When gaseous Ir(O2CH)3 (name: tris(formato)iridium) is calculated with ωB97X-D3(BJ), the ZPE correction is 2.050 eV. When gaseous NH2OH⁻ (doublet, in loosely held pieces, anion of: hydroxylamine) is calculated with ωB97X-D3(BJ) (remark: the ion is at best metastable), the ZPE correction is 0.830 eV, the lowest vibrational frequency in the harmonic approximation is 200 1/cm and the maximum harmonic wavenumber ν̃_max is 3836 1/cm. We ran ωB97X-D3(BJ) on gaseous IrF2Cl2⁻ (triplet, anion of: dichlorodifluoroiridium) and found that its ZPE correction is 0.178 eV, its lowest vibrational frequency in the harmonic approximation is 106 1/cm and its maximum harmonic wavenumber ν̃_max is 646 1/cm. When gaseous GaMe2(vinyl) (name: dimethyl(vinyl)gallium) is calculated with ωB97X-D3(BJ), the ZPE correction is 3.090 eV. When gaseous Sn(NMe2)2⁺ (doublet, cation of: bis(dimethylamido)tin) is calculated with ωB97X-D3(BJ), the ZPE correction is 4.432 eV. When gaseous InCl(NEtMe)⁺ (singlet, rearranged, cation of: chloro(ethylmethylamido)indium) is calculated with ωB97X-D3(BJ) (remark: the ion is at best metastable), the ZPE correction is 3.079 eV. We ran ωB97X-D3(BJ) on gaseous MoF5(NH2)⁺ (doublet, cation of: amidopentafluoromolybdenum) and found that its ZPE correction is 1.012 eV. When gaseous GeH(NMe2)⁻ (doublet, anion of: (dimethylamido)hydridogermanium) is calculated with ωB97X-D3(BJ), the ZPE correction is 2.365 eV. When gaseous HfCl3(OSiH3)⁺ (doublet, cation of: trichloro(siloxo)hafnium) is calculated with ωB97X-D3(BJ), the ZPE correction is 0.780 eV. We ran ωB97X-D3(BJ) on gaseous Y(OH)2 (name: dihydroxoyttrium) and found that its ZPE correction is 0.673 eV, its lowest vibrational frequency in the harmonic approximation is 117 1/cm and its maximum harmonic wavenumber ν̃_max is 4004 1/cm. We ran ωB97X-D3(BJ) on gaseous PHMe⁺ (singlet, cation of: hydrido(methyl)phosphorus) and found that its ZPE correction is 1.177 eV, its lowest vibrational frequency in the harmonic approximation is 320 1/cm and its maximum harmonic wavenumber ν̃_max is 3212 1/cm. We ran ωB97X-D3(BJ) on gaseous OsCl3⁺ (triplet, cation of: osmium trichloride) and found that its ZPE correction is 0.114 eV.